Calculated properties

Co3Al4 [I4/mmm], -0.75% biaxial strain in the (001) plane by MEAM (force field) (remark: doubtful: it relaxed to a cell whose proportions differ from the given one's by over 8%) → average volume per atom 12.5 A^3/atom
CoPd2Zn [No. 99], (001) in-plane biaxial strain of +1.5% by PBEsol → a 2.774 Å, cell length c 6.871 Å, crystal density 10.59 g/cm^3, average nearest-neighbor distance 2.543 Å, shortest Pd–neighbor distance in the first coordination shell 2.538 Å, longest Pd bond length in the first coordination shell 2.787 Å
Na2Ba2UO2S4 [P-1], +1.5% biaxial strain in the (001) plane by rSCAN → calculated minimum direct band gap 1.455 eV
ClHSTi [No. 160], (0001) in-plane biaxial strain of -0.8% by rVV10 → CBM effective mass 1.57 m_0
tetragonal YNbO4 [I41/a], at 6 GPa by r2SCAN → a 5.143 Å, cell length c 10.78 Å, crystal density 5.726 g/cm^3, average nearest-neighbor distance 1.943 Å, shortest O–neighbor distance in the first coordination shell 1.870 Å, longest O bond length in the first coordination shell 1.870 Å; vs experimental value: YNbO4 (fergusonite, tetragonal, I41/a) at ambient pressure: density = 5.7 g/cm³ (natural mineral); YNbO4 (fergusonite-(Y), scheelite type, I41/a) at ambient pressure: a = 5.16, c = 10.89 Å
S3Se2Sn3Te [No. 156] by r²SCAN+D3(BJ) → ΔHf -0.42 eV per atom
Ti6NiAs2 [P-62m] by r2SCAN (remark: doubtful: it includes the strain energy of another functional's geometry) → ΔHf -0.75 eV per atom
Al2Ga2Lu [No. 139], (001) in-plane biaxial strain of +1% by r²SCAN-L → average volume per atom 18.5 A^3/atom
BN2Sc [No. 12], [100] axis strained uniaxially by -1% by PET-OMat-S (machine-learned potential) → strain-induced change in total energy 0.982 meV/atom, σ (uniaxial, tension positive) -3.349 GPa
AgScSe2 [No. 113], using the TmAgSe2 cell parameters by HSE06 → calculated band gap 1.49 eV
CdP2Si chalcopyrite, [110] axis strained uniaxially by -0.8% by PBEsol → CBM effective mass 0.34 m_0
NiPdSe2 [No. 58] by HSE06 → calculated band gap 0.00 eV
InN, applied [1-100]–[11-20] shear of +3.38% by PBEsol+D3(BJ) → calculated band gap 0.00 eV; vs experimental value: unstrained InN (P63mc): band gap = 0.7 eV (300 K, direct)
O3SnZn [No. 140] by AM05 → CBM effective mass 0.15 m_0
SnBr2 [P-3m1] by PET-MAD-S 1.6 (machine-learned potential) (remark: doubtful: it includes the strain energy of another functional's geometry) → ΔE relative to Pnma 33.83 meV/atom
ZrTe2 [P63mc], +2.4% uniaxial strain along [11-20] by HSE06+D3(BJ) → calculated band gap 0.00 eV
MoReS4, freestanding sheet by rSCAN (remark: doubtful: it includes the strain energy of another functional's geometry) → ΔHf -0.69 eV per atom
Ta4Pd3Au [Pm] by HSE06 → near-Fermi-level density of states (DOS, window half-width ≈ 0.2 eV) 0.562 states/eV per atom
TaNb4Ru5 [P2/m] by PET-OMat-S (machine-learned potential) → average volume per atom 16.1 A^3/atom
Mg6SiGe3 [Immm] by WC → near-Fermi-level density of states (DOS, window half-width ≈ 0.4 eV) 0.299 states/eV per atom
thortveitite-type Ge2O7Sc2 [No. 12] by LAK → calculated minimum direct band gap 5.318 eV
Cd3HgSeTe3 [No. 156] by PBEsol → lowest zone-center optical phonon frequency (negative if imaginary) 20.08 cm-1
CO2 [Fm-3m] by LDA → ΔHf 1.97 eV per atom
Mg3STe2 [No. 156] by HSE06 → ΔHf -1.15 eV per atom